First-principles data

Q: What does ωB97M(2) with measured sublimation enthalpies give for the reaction Ru(cymene)(tmm)(g) + 28 O3(g) → Ru(s) + 14 CO2(g) + 10 H2(g) + 28 O2(g) (cymene: p-cymene, tmm: trimethylenemethane) (remark: the same calculation in ωB97M-V missed its lab check)?
A: The heat of reaction at 298 K (ΔH) is -109.13 eV.

Task: estimate the ωB97M(2) with measured sublimation enthalpies and rev-vdW-DF2's formation energy of the solid result for the reaction Co(tmeda)Cl2(g) + 8/3 SiH4(g) → CoSi2(s) + tmeda(g) + 2/3 SiHCl3(g) + 5 H2(g) (tmeda: tetramethylethylenediamine) (remark: the same calculation in ωB97M-V missed its lab check).
Answer: heat of reaction at 298 K (ΔH) -1.82 eV